First-principles data

Fr3(HSeO4)(SeO4) (space group Cm) | DFT-HSE06 | calculated E_gap: 5.5 eV
K2CoTiS4 (space group Fddd) | DFT-HSE06 | calculated E_gap: 2.7 eV
CsCaCrCl6 (space group P312) | DFT-HSE06 | calculated E_gap: 4.3 eV
CaLa3GaSi3 (space group Pmm2) | DFT-r2SCAN | calculated E_gap: 0.0 eV
PdAu2O4 (space group P4/ncc) | DFT-HSE06 | calculated E_gap: 0.0 eV
KBaUCl6 (space group P-31c) | r2SCAN+U | calculated E_gap: 2.5 eV
CoNi2Bi2S2 (space group C2/m) | DFT-HSE06 | calculated E_gap: 0.0 eV
C12H18N2O2 (space group P2_1/c) | DFT-HSE06 | calculated E_gap: 6.1 eV
K2Cu2GeBr6 (space group C2/m) | DFT-HSE06 | calculated E_gap: 2.5 eV
CdGa4P4S (space group R3m) | DFT-HSE06 | calculated E_gap: 2.4 eV
ZnNiF5 (space group C2/c) | DFT-HSE06 | calculated E_gap: 3.1 eV
RbCu2(SO4)2(OH)·H2O (space group Cm) | DFT-HSE06 | calculated E_gap: 4.1 eV